Computed values

[r2SCAN] hexagonal Tc2WC3 (#189): volume = 10 Å³ per atom